Calculated properties

isolated slab with 4 metal-atom layers built from bulk P42/nmc ZrO<sub>2</sub> in the (110) orientation, hkl in the 3.6 × 3.6 × 5.2 Å cell setting, 2 H<sub>2</sub>O/26 Å² adsorbed on each face
functional: LDA on r2SCAN+rVV10 geometries
remark: the same calculation in r2SCAN+rVV10 missed its lab check
E<sub>surf</sub> (mean of both faces, relative to the crystal and free H2O at 0 K): -0.63 J m⁻²

slab model of the monoclinic HfO<sub>2</sub> (-101) surface (P21/c, free-standing, 8 cation layers), 2 Cl in place of one O, substitution density 1 per 35 Å² on each surface
functional: r2SCAN on r2SCAN+rVV10 geometries
remark: not checked against measurements
E<sub>surf</sub> (mean of both faces, relative to the crystal and free HCl and H2O at 0 K): 0.59 J m⁻²
excess energy over the bulk monoclinic (P21/c) polymorph and free HCl and H<sub>2</sub>O molecules at 0 K: 158.6 meV per cation
reaction energy relative to the bare film per O replaced by 2 Cl, consuming HCl and releasing H<sub>2</sub>O (negative if favorable): -2.229 eV
absolute electrostatic potential energy difference between the vacuum regions on either side of the slab: 0.00 eV

a free-standing (-111) film of 2 cation layers cut from monoclinic (P21/c) Hf0.5Zr0.5O2, Hf and Zr in alternate planes, with 4 × (O replaced by 2 F) on each face per 44 Å² cell
functional: r2SCAN on r2SCAN+rVV10 geometries
remark: not checked against measurements; it may have no barrier to the lower form; only metastable
E<sub>surf</sub> (mean of both faces, relative to the crystal and free HF and H2O at 0 K): -1.07 J m⁻²
excess energy over the bulk monoclinic (P21/c) polymorph and free HF and H<sub>2</sub>O molecules at 0 K: -731.4 meV per cation
reaction energy relative to the bare film per O replaced by 2 F, consuming HF and releasing H<sub>2</sub>O (negative if favorable): -1.531 eV
absolute electrostatic potential energy difference between the vacuum regions on either side of the slab: 0.55 eV